{"compound": "HfSn2S5Se", "space_group": "Cm", "method": "rev-vdW-DF2", "volume [Å^3/atom]": 23}
{"compound": "intermetallic Ti5CuAl4", "space_group": "P4/mmm, #123", "method": "EAM (force field)", "volume [Å^3/atom]": 17}
{"compound": "intermetallic PdNi4(110)", "space_group": "I4/mmm, #139", "system": "9.0 Å film", "method": "MEAM (force field)", "surface energy [J m-2]": 1.9}
{"compound": "LiLuSTe", "space_group": "P3m1, #156", "method": "DD-RSH-CAM", "theoretical width of the largest electronic gap close to E_F [eV]": 2.932, "theoretical E_LUMO − E_HOMO [eV]": 2.932}
{"compound": "intermetallic Y3RhAl3Sn2(10-10)", "space_group": "P-62m, #189", "system": "6.2 Å film", "method": "r2SCAN meta-GGA", "work function [eV]": 3.7}
{"compound": "Sc2SiGeO7", "space_group": "Imma", "method": "SevenNet-l3i5 (machine-learned potential)", "Debye temperature from elastic constants [K]": 795.5}
{"compound": "intermetallic Ti2Al(10-10)", "space_group": "P6_3/mmc, #194", "system": "3.9 Å film", "method": "HSE12s", "work function [eV]": 4.0}
{"compound": "Mg2LaSnGe (magnesium lanthanum tin germanide)", "system": "thin film exposing the (100) face, about 9 Å thick, with Cd for the outermost Mg", "method": "HSE06 hybrid DFT", "theoretical E_g [eV]": 0.0}
{"compound": "CaNi4Ge6 (calcium nickel germanide)", "space_group": "I-42m, #121", "system": "(001) surface, 4.4 Å film", "method": "r2SCAN+rVV10", "surface energy [J m-2]": 1.3}
{"compound": "AgBi2S3F(010)", "space_group": "P2_1/m, #11", "system": "5.9 Å film", "method": "r2SCAN+D4", "ionization potential [eV]": 5.3}
{"compound": "AuTlS2 (gold thallium sulfide)", "space_group": "P4/mbm, #127", "system": "tin replacing thallium, 1 in 8", "method": "optB88-vdW", "remark": "doubtful: it includes the strain energy of another functional's geometry", "substitutional energy [eV]": 0.7}
{"compound": "molybdenum (Mo)", "system": "thin film exposing the (001) face, about 8 Å thick, with Fe for the outermost Mo", "method": "HSE12s", "remark": "doubtful", "work function [eV]": 4.5}